With DFT-PBEsol, we obtain for the (110) facet of Sr$_{5}$MgIn$_{4}$ (P4/mmm) (5.7 Å thick) a surface energy σ of 0.58 J/m². With DFT (r2SCAN), we obtain for the (010) facet of LaPTe (Pnma) (10.1 Å thick) a surface energy σ of 0.78 J/m². With hybrid DFT (HSE06), we obtain for the (11$\bar{2}$0) facet of WMo$_{3}$Ru$_{4}$ (P$\bar{6}$m2) (5.5 Å thick) (remark: doubtful: it includes the strain energy of another functional's geometry) a surface energy σ of 2.90 J/m². Calculations on the (10$\bar{1}$0) facet of In$_{2}$AlAs$_{3}$ (P$\bar{3}$m1) (6.8 Å thick) with DFT-PBEsol yield a surface energy σ of 0.53 J/m².